First-principles data

crystal & symmetry & method & bulk modulus [GPa] \\
\hline
rhombohedral ordered GeSe$_{0.8}$S$_{0.2}$ & R3m, No. 160 & r²SCAN+rVV10 & 40 \\
rhombohedral CaSc$_2$O & R$\bar{3}$m, No. 166 & r2SCAN meta-GGA & 62 \\
AgFe(SeO4)2 & C2/m & r²SCAN+U & 45 \\
trigonal K$_2$Ga$_2$Sb$_2$O$_7$ & P$\bar{3}$m1, No. 164 & r2SCAN meta-GGA & 49 \\
monoclinic MgV$_4$O$_{10}$ & P2$_1$, No. 4 & r²SCAN+U & 68 \\
trigonal Ti$_2$SnO$_6$ & P$\bar{3}$1m, No. 162 & r²SCAN+U+rVV10 & 226 \\
rhombohedral AgSb$_2$Te$_4$ & R$\bar{3}$m, No. 166 & r²SCAN+rVV10 & 38 \\
monoclinic NaBaI$_3$ & P2$_1$/c, No. 14 & r²SCAN+rVV10 & 16 \\
BaPtO3 & P6_3mc, no. 186 & r2SCAN meta-GGA & 71 \\
monoclinic Na$_3$SbO$_4$ & P2/c, No. 13 & r2SCAN meta-GGA & 78 \\
triclinic Mn$_3$Sb$_5$O$_9$I$_3$ & P$\bar{1}$, No. 2 & r²SCAN+U+rVV10 & 24 \\
trigonal SnSiTe$_3$ & P$\bar{3}$1m, No. 162 & r²SCAN+rVV10 & 26 \\
orthorhombic KLi$_2$As & Pmmn, No. 59 & r2SCAN meta-GGA & 22 \\
ZnHf$_2$B$_2$ & Cmmm & r2SCAN meta-GGA & 172 \\
tetragonal Fe$_3$Rh$_4$Ge & P4/mmm, No. 123 & r2SCAN meta-GGA & 219 \\
rhombohedral MgTiF$_6$ & R$\bar{3}$, No. 148 & r2SCAN meta-GGA & 17 \\